First-principles data

r2SCAN meta-GGA run on diamond cubic Si, S_Si–O_i complex, most stable configuration of each charge state finished: (+/0) defect level above the top of the valence band = 0.63 eV, pressure coefficient of the (+1/0) transition level relative to the valence band maximum = -53 meV/GPa, shift per unit pressure of the (+1/0) trap depth measured from the conduction band edge, E_C − E_T = 35 meV/GPa
r2SCAN meta-GGA run on Al1 Rh1 [Pm-3m, #221], S_i center, energetically preferred site, S with 2 Al and 4 Rh neighbors, referenced to S2 gas (remark: not checked against measurements; the small cell strains the interstitial, raising its energy) finished: dissolution energy neglecting zero-point vibrations = 5.13 eV, ZPE-corrected solution energy = 5.18 eV
ωB97M-V//ωB97X-D3(BJ) run on metathesis reaction Sn(CH3)4 + Si2H6 → SnH(CH3)3 + CH3SiH2SiH3 in the gas phase (remark: not checked against measurements) finished: ΔH‡(298 K) relative to separated reactants on the singlet surface = 242.7 kJ mol⁻¹
RPBE run on Mn at the Ru(0001)/N-terminated wurtzite AlN(000-1) coincidence interface, solute coverage 1 atom per 0.76 nm², 4:3 coincidence cell, 30° rotation, AlN strained 0.5% and 0.5% (remark: the same calculation in r2SCAN missed its lab check; an idealized interface, with no sites tried inside the AlN) finished: effect of solute on work of separation, per solute atom, Rice-Wang (positive = cohesion-enhancing, negative = embrittling), Ru-side fracture surface carrying the solute = 0.11 eV
B3LYP-D4/C-PCM run on the second intermediate in the aqueous cleavage of the Si-N bond of SiF3-N(CH3)2 (a cluster model of SiCN) by HF2⁻, 3 further explicit waters, etchant at 1 mol/L, associative path; at this point: adduct finished: distance between the central Si and the leaving N = 1.929 Å
TASK on r2SCAN+rVV10 geometries run on 2H-MoS2 (P63/mmc) with Sb on 1% of the S sites (3.7×10²⁰ cm⁻³), bulk layered crystal, periodic array of neutral dopants, at the undoped r2SCAN+rVV10 lattice, no spin-orbit coupling (remark: the same calculation in HSE06 missed its lab check) finished: hole effective mass from the plasma frequency (undoped host in jellium, same p) = 0.753 mₑ, bare plasma energy of the undoped host with the same number of holes in jellium = 0.822 eV
rev-vdW-DF2 run on TS for F penetration into the Co/Si-terminated CoSi2(110) surface, the weakest-bound atom of a 9.9 F atoms/nm² adlayer (8 per cell), others kept on the surface, between its most stable site within 2.15 Å below the surface and that 2.15–4.3 Å deep (remark: the layer reconstructs the surface, and other reconstructions may be lower) finished: greatest distance moved by a host atom under the combined influence of the cell's F atoms = 1.54 Å, substrate deformation energy per supercell caused by all its F atoms = 4.55 eV
rev-vdW-DF2 run on adsorbed RhCl(PF3)2 on Rh(211) with preadsorbed Al at 5.6 atoms/nm², surface cell area 1.78 nm² (remark: this method missed its lab check on clean surfaces; an adsorbed state may be short-lived; it may split as it lands; a bond is so stretched that an adsorbate may be little more than its pieces; the clean surface was searched harder than the layer) finished: adsorption energy penalty vs. the clean surface (positive = weaker binding) = 0.36 eV
transition-state theory with Eckart tunneling on PBE0-D3(BJ)//ωB97X-D3(BJ) (ωB97X-V for some structures) run on the gas-phase ligand exchange ReCl5 + SiH2I2 → ReCl4I + SiH2ClI (remark: not checked against measurements; strong spin-orbit coupling is left out) finished: log10(k_∞/cm³ molecule⁻¹ s⁻¹) at 100 °C = -21.5, log10(k_∞/cm³ molecule⁻¹ s⁻¹) at 200 °C = -20.2, log10(k_∞/cm³ molecule⁻¹ s⁻¹) at 300 °C = -19.3, log10(k_∞/cm³ molecule⁻¹ s⁻¹) at 400 °C = -18.6
LAK with a full core hole on r2SCAN geometries run on amorphous ternary oxide containing indium and zinc in a mole ratio of 5 to 1, O atom (of a hydroxyl; neighbours Zn at 1.98 Å (which has 4 O), Zn at 2.12 Å (5 O), In at 2.21 Å (6 O); H at 1.026 Å; 1.03 Å from the defect) at interstitial H (charge +1; as a hydroxyl; nearest metals Zn at 2.5 Å, Zn at 2.5 Å, In at 2.7 Å, In at 2.7 Å and In at 2.8 Å), broadened by 1 eV, energy scale aligned to the experimental peak of ZnO (remark: such values missed their lab check; a learned potential made the glass) finished: O K-edge onset energy (σ = 0.25 Mb) = 533.46 eV, centroid energy of the O K-edge absorption spectrum between 528 and 548 eV = 539.56 eV, O K-edge absorption peak energy (single peak) = 540.3 eV
BEEF-vdW on rev-vdW-DF2 geometries run on bare Ir(111), ordered monolayer of the alkyne C6H10 (R-C≡CH → RCC* + ½ H2, R = butyl), 5.24 molecules per nm², 1 per cell (remark: this kind of calculation missed its lab check; such changes were mostly too negative) finished: overlayer-induced change in work function ΔW = -2.46 eV
r2SCAN + transition-state theory run on hydrogen interstitial (H_i) in a-In-Ga-Zn-O with In:Ga:Zn = 1:2:1, S6 (171-atom structural model) (remark: a learned potential made the glass; the activation energy is too high, to judge by measurements) finished: log10 diffusion coefficient (cm²/s) of the defect with charge +1 at T = 100 °C = -13.8, log10 diffusion coefficient (cm²/s) of the defect with charge +1 at T = 200 °C = -11.3, log10 diffusion coefficient (cm²/s) of the defect with charge +1 at T = 300 °C = -9.7, log10 diffusion coefficient (cm²/s) of the defect with charge +1 at T = 400 °C = -8.7
RPBE run on N3≡Ga• dangling bond near the SiO2/GaN polar-face interfaces, 0.7 Å into the GaN from interface 1, the Ga face, (0001), of GaN against SiO2, total charge 0, reaction: among the atoms of Ga-H + HF, a step that breaks Ga-H and F-H and forms Ga-F, Ga-H and H-H (remark: one path at one site in one model; an end point may not be fully relaxed; the path dips below its end; not checked against measurements) finished: final-state energy minus the summed energies of the separate neutral passivated site and gas-phase HF molecule = -0.04 eV
PBEsol on HSE06 geometries run on Hf1 O4 Zr1 [Pc, #7], Ga_Hf–Vac_O complex, ferroelectric orthorhombic phase with alternating (001) planes of Hf and Zr, q = -2, S = 1/2, at the O site neighboring 2 Hf and 1 Zr at 2.11 Å on average, near-C1 symmetry finished: net unpaired spin on all gallium atoms combined = 0.21 electrons, net unpaired spin on all hafnium atoms combined = 0.15 electrons, net unpaired spin on all oxygen atoms combined = 0.32 electrons, net unpaired spin on all zirconium atoms combined = 0.32 electrons
r2SCAN with a full core hole run on low-density non-crystalline InGaZnO4 (mass density 5.24 g/cm³), O atom (of a hydroxyl; neighbours Ga at 1.88 Å (which has 4 O), In at 2.18 Å (6 O); H at 0.969 Å; 0.97 Å from the defect) at interstitial H (charge +1; as a hydroxyl; nearest metals Ga at 2.4 Å, In at 2.6 Å, Zn at 2.7 Å, Ga at 2.9 Å and Zn at 3.4 Å), broadened by 1 eV, energy scale aligned to the experimental peak of ZnO (remark: such values missed their lab check; a learned potential made the glass) finished: O K-edge onset energy (σ = 0.25 Mb) = 533.76 eV, centroid energy of the O K-edge absorption spectrum between 528 and 548 eV = 539.44 eV, O K-edge NEXAFS peak position (1st of 3) = 535.9 eV, O K-edge absorption peak energy (2nd of 3 peaks) = 540.2 eV, position of the 3rd of 3 oxygen K-edge X-ray absorption peaks = 546.4 eV
ωB97M-V/SMD//B3LYP-D4 run on the aqueous cleavage of the Si-N bond of Si(SiH3)(NH2)2-NHSiH3 (a cluster model of silicon-rich nitride) by HF with H3O⁺, 3 further explicit waters, etchant at 1 mol/L, its parts already together, associative path (remark: this method missed its lab check) finished: ΔE_elec of TS1 (Si-O formation) vs. separated reactants = -100.3 kJ mol⁻¹, relative electronic energy of the first intermediate (adduct, separated reactants = 0) = -127.9 kJ mol⁻¹, ΔE_elec of transition state TS2 (2-fold H transfer) vs. separated reactants = -113.6 kJ mol⁻¹, electronic energy of the third transition state relative to the separated reactants (Si-F forms and 2 H transfers) = -124.6 kJ/mol
r2SCAN on HSE06 geometries run on 3C-GaP, O_P–Vac_Ga complex, charge 0, spin 1, about C3v symmetry, nucleus: Ga with 4 P at 2.36 to 2.37 Å, 4.65 Å from the atom with the most spin, mean of 3 alike (remark: the isotropic part lacks core polarization; in a test radical the isotropic part was over 25% off the all-electron value) finished: ⁶⁹Ga isotropic hyperfine coupling = -5.49 MHz, axial hyperfine coupling constant b of ⁶⁹Ga (with A∥ = a + 2b) = -0.19 MHz
rev-vdW-DF2//r2SCAN+rVV10 run on α-cristobalite SiO2(101) with 4.9 single silanols per nm², reaction O-H* + ZrCp(NMe2)3 → O-Zr(NMe2)3* + CpH (first ligand exchange), 1.63 nm² cell (remark: r2SCAN+rVV10 missed its lab check on barriers; a barrierless path may exist; a higher saddle may lie on the way; other bonds change too) finished: reverse barrier height measured from the adsorbed product state = 1.30 eV
r2SCAN on r2SCAN+rVV10 geometries run on hydroxylated wurtzite ZnO(0001) surface with 5.6 OH per nm² in bridge sites, C atom (in C2H6InO; bonded to 2 H, C and In) of the adsorbed product of the step O-InEt2* + H2O → O-InEt(OH)* + C2H6 (earlier: InEt3 binds at O-H and loses Et as C2H6), adsorbed at an areal density of 0.92/nm² (remark: the slab has an unscreened polarization field; the product may have lower forms) finished: ground-state QTAIM charge of C = -0.26 e, net Bader charge of the core-ionized carbon atom, core-hole charge included = -1.14 e, number of electrons gained by the adsorbate on core-hole formation from Bader analysis, which overestimates the charge transfer = 0.28
HSE06 on r2SCAN+rVV10 geometries run on P21/c-Hf0.5Zr0.5O2, epitaxially strained to the (011) plane of the polar phase at -1% biaxial strain, in its own lowest-energy orientation, single Hf16Zr16O64 SQS (remark: not checked against measurements) finished: energy relative to the polar orthorhombic Pca2_1 film = -18.9 meV per formula unit
r2SCAN meta-GGA run on amorphous In-Zn oxide (In:Zn = 1:1), Zn atom (bonded to 4 O; 2.62 Å from the defect) at interstitial H (charge +1; as a hydroxyl; nearest metals Zn at 2.5 Å, Zn at 2.6 Å, Zn at 2.6 Å, In at 2.6 Å and In at 2.8 Å) (remark: not checked against measurements; a learned potential made the glass; without the cell's charged background, about 0.2 eV higher per unit of positive charge; with the core hole its sign may differ) finished: Zn 1s BE shift (initial state only) vs. mean Zn BE of the defect-free film = -0.09 eV, initial-state Zn 1s core-level binding energy shift relative to the same atom in the defect-free structure = 0.26 eV
harmonic transition-state theory on rev-vdW-DF2 run on reaction RuCp(CO)2* → Ru(CO)2* + (Cp)* on Ru(10-11) (remark: this method missed its lab check on barriers; a much lower path may exist; DFT didn't follow the whole path) finished: log10(k_1/s⁻¹), forward step, T = 200 °C = -1.7, log10(k_1/s⁻¹), forward step, T = 300 °C = 0.9, log10(k_1/s⁻¹), forward step, T = 400 °C = 2.7, log10 of the backward rate constant in site⁻¹ s⁻¹ at 300 °C and unit coverages = -4.4
DFT (PBEsol) run on θ-Al2O3, Ni_i center, in the energetically most favorable arrangement on its migration route (remark: a rival form or path lies close; not checked against measurements) finished: ΔV_rel (q = +2, E_F = E_V) = 11.6 Å^3, relaxation volume ΔV_rel of the +2 charge state, Fermi energy at the conduction band edge = 26.0 Å^3
DFT (PBEsol) run on (-111) facet of monoclinic HfO2 hydroxylated to 2.3 terminal and 2.3 bridging OH sites per nm², band of the Hf-O stretch of OH bonded to Ga and Hf (mixed with the Ga-O stretch of OH bonded to Ga and Hf; one mode per cell) at the reacting site after the step O-H* + GaEt3 → O-GaEt2* + C2H6, cell area 1.3 nm² (remark: not checked against measurements; the product may have lower forms; less sure, as it couples to atoms that were held; rough, from few k-points) finished: IR intensity per cell summed over both in-plane directions = 23 km/mol